Computed values

| compound | space group | case | theory | remark | result | expt. |
|---|---|---|---|---|---|---|
| AlInSc2N4 | R-3m | - | PET-OMat-S (machine-learned potential) | without LO-TO splitting | maximum zone-center phonon frequency (no LO-TO splitting) 652 cm-1 | - |
| rock-salt PbS | Fm-3m | (001) surface, 17.5 Å film | HSE06@PBE | - | electron affinity (EA) 3.3 eV | PbS (Fm-3m): electron affinity = 4.6 eV (300 K) |
| Ni3Co2Fe | P4mm | (110) face, 6.9 Å thick film | DFT-PBEsol | - | work function Φ 4.8 eV | - |
| Sn3TiO8 | Cmmm | neutral hydrogen in an interstitial position, supercell of 24 atoms | DFT-PBEsol | doubtful | total magnetic moment per cell 0.318 μ_B; largest local magnetic moment (spin contribution) 0.159 μ_B | - |